scheelite-type AgTcO4 in I4_1/a
functional: r2SCAN
highest phonon frequency: 921 cm-1
highest longitudinal phonon frequency at gamma: 918 cm-1
mean phonon frequency: 344 cm-1
Debye temperature of the mean phonon frequency: 659 K
widest phonon gap: 442 cm-1
zero point energy: 63.9 meV/atom

tetragonal Co8Al in I4/mmm
functional: r2SCAN
highest phonon frequency: 353 cm-1
mean phonon frequency: 220 cm-1
Debye temperature of the mean phonon frequency: 421 K
widest phonon gap: 29 cm-1
zero point energy: 40.8 meV/atom
isochoric specific heat at 298 K: 0.408 J/(g K)

orthorhombic BaZnMnTe3 in Cmcm
functional: r2SCAN+rVV10
highest phonon frequency: 199 cm-1
highest longitudinal phonon frequency at gamma: 198 cm-1
mean phonon frequency: 99 cm-1
Debye temperature of the mean phonon frequency: 190 K
widest phonon gap: 8 cm-1
zero point energy: 18.4 meV/atom

tetragonal Pt5ZnAs in P4/mmm
functional: r2SCAN
highest phonon frequency: 251 cm-1
mean phonon frequency: 124 cm-1
Debye temperature of the mean phonon frequency: 238 K
widest phonon gap: 8 cm-1
zero point energy: 23.1 meV/atom
isochoric specific heat at 298 K: 0.151 J/(g K)

LiH2AsO4 in Pna21
functional: r2SCAN
highest phonon frequency: 2884 cm-1
highest longitudinal phonon frequency at gamma: 2884 cm-1
mean phonon frequency: 710 cm-1
Debye temperature of the mean phonon frequency: 1361 K
widest phonon gap: 1251 cm-1
zero point energy: 132.0 meV/atom

triclinic AgSb2F12 in P-1
functional: r2SCAN+rVV10
highest phonon frequency: 717 cm-1
highest longitudinal phonon frequency at gamma: 717 cm-1
mean phonon frequency: 298 cm-1
Debye temperature of the mean phonon frequency: 571 K
widest phonon gap: 51 cm-1
zero point energy: 55.4 meV/atom

defect chalcopyrite HgGa2Te4
functional: r2SCAN+rVV10
highest phonon frequency: 225 cm-1
highest longitudinal phonon frequency at gamma: 225 cm-1
mean phonon frequency: 116 cm-1
Debye temperature of the mean phonon frequency: 223 K
widest phonon gap: 26 cm-1
zero point energy: 21.6 meV/atom

orthorhombic Rb2C2O4 in Pbam
functional: r2SCAN
highest phonon frequency: 1711 cm-1
highest longitudinal phonon frequency at gamma: 1711 cm-1
mean phonon frequency: 487 cm-1
Debye temperature of the mean phonon frequency: 934 K
widest phonon gap: 441 cm-1
zero point energy: 90.6 meV/atom

tetragonal Cu2FeSnS4 in P-42m
functional: r2SCAN
remark: may be too low, without LO-TO splitting
highest phonon frequency: 355 cm-1

triclinic Ca2Mo3O8 in P-1
functional: r2SCAN+U
highest phonon frequency: 729 cm-1
highest longitudinal phonon frequency at gamma: 728 cm-1
mean phonon frequency: 353 cm-1
Debye temperature of the mean phonon frequency: 678 K
widest phonon gap: 0 cm-1
zero point energy: 65.7 meV/atom

tetragonal TiTaC2 in P4/mmm
functional: r2SCAN
highest phonon frequency: 789 cm-1
mean phonon frequency: 408 cm-1
Debye temperature of the mean phonon frequency: 782 K
widest phonon gap: 145 cm-1
zero point energy: 75.9 meV/atom
isochoric specific heat at 298 K: 0.281 J/(g K)

monoclinic FeAs3O9 in Cc
functional: r2SCAN+U
highest phonon frequency: 1006 cm-1
mean phonon frequency: 414 cm-1
Debye temperature of the mean phonon frequency: 794 K
widest phonon gap: 238 cm-1
zero point energy: 77.0 meV/atom
isochoric specific heat at 298 K: 0.546 J/(g K)

RbBF4 in Pnma
functional: r2SCAN
highest phonon frequency: 1170 cm-1
highest longitudinal phonon frequency at gamma: 1170 cm-1
mean phonon frequency: 390 cm-1
Debye temperature of the mean phonon frequency: 747 K
widest phonon gap: 249 cm-1
zero point energy: 72.4 meV/atom

half-Heusler TbNiSb
functional: r2SCAN
highest phonon frequency: 187 cm-1
highest longitudinal phonon frequency at gamma: 186 cm-1
mean phonon frequency: 138 cm-1
Debye temperature of the mean phonon frequency: 264 K
widest phonon gap: 0 cm-1
zero point energy: 25.6 meV/atom

tetragonal ordered Sr0.5Ca0.5O in I4_1/amd
functional: r2SCAN
highest phonon frequency: 527 cm-1
highest longitudinal phonon frequency at gamma: 527 cm-1
mean phonon frequency: 252 cm-1
Debye temperature of the mean phonon frequency: 483 K
widest phonon gap: 0 cm-1
zero point energy: 46.8 meV/atom

tetragonal MgInAlSe4 in I-4
functional: r2SCAN+rVV10
highest phonon frequency: 392 cm-1
highest longitudinal phonon frequency at gamma: 392 cm-1
mean phonon frequency: 180 cm-1
Debye temperature of the mean phonon frequency: 345 K
widest phonon gap: 44 cm-1
zero point energy: 33.5 meV/atom